First-principles data

Q: What does GGA-PBEsol give for Cs2CuCl [Cmcm, no. 63]?
A: The bulk modulus is 11 GPa.

Task: estimate the rVV10 result for TaWNb2S8 [P3m1, no. 156].
Answer: bulk modulus 55 GPa

Q: What does GGA-PBEsol give for TiV2 [Cmmm]?
A: The bulk modulus is 159 GPa.

Q: What does PET-OMat-S (machine-learned potential) give for In6P5Sb [P3m1, no. 156]?
A: The bulk modulus is 52 GPa.

Q: What does r2SCAN meta-GGA give for CaSn3Se4 [Pm-3m, no. 221]?
A: The bulk modulus is 54 GPa.

Q: What does r2SCAN meta-GGA give for RbFeSe2 [I-4m2, no. 119] (remark: not the ground state; doubtful: it relaxed to a cell whose proportions differ from the given one's by over 8%)?
A: The bulk modulus is 32 GPa.

Q: What does rigid-ion Morse (force field) give for SrCaAl4O8 [Pm, no. 6]?
A: The bulk modulus is 162 GPa.

Task: estimate the r2SCAN meta-GGA result for BaHgIn3 [I-4m2].
Answer: bulk modulus 40 GPa